{"compound": "YSc2InN", "space_group": "P4/mmm", "system": "+0.75% uniaxial strain along [110]", "method": "r2SCAN meta-GGA", "volume [Å³/atom]": 19.4}